HSE06+D3(BJ) run on C18H8N4O2 [C2/m, no. 12], under 1 GPa pressure finished: calculated smallest direct gap = 2.703 eV
DFT-PBEsol run on Pb4Sn3Se2Te5 [R3m, no. 160] finished: calculated smallest direct gap = 0.156 eV
B3PW91 run on Cd2GeSiN4 [I-42m, no. 121] finished: calculated smallest direct gap = 2.204 eV
DFT-HSE06 run on Hg3WN4 [I-42m, no. 121], +2% strain along the [001] axis, no transverse cell relaxation finished: calculated smallest direct gap = 1.491 eV
r²SCAN+D3(BJ)-ATM run on C7H6ClN3O4S2 [P1], +0.5% biaxial strain in the (001) plane finished: calculated smallest direct gap = 3.758 eV
vdW-DF-C09 run on Bi3S3O2 [I4/mmm, no. 139] finished: calculated smallest direct gap = 0.362 eV
DFT-HSE06 run on CaAs2O4 [I4/mmm] finished: calculated smallest direct gap = 2.088 eV, hole mass (harmonic mean over directions) = 0.604 m_e
DFT-HSE06 run on Mg2YSbO6 [R3, no. 146], sheared by +1.2% between the [0001] and [1-100] axes finished: calculated smallest direct gap = 5.564 eV, energy relative to the unstrained cell = 0.468 meV/atom, shear stress = 1.064 GPa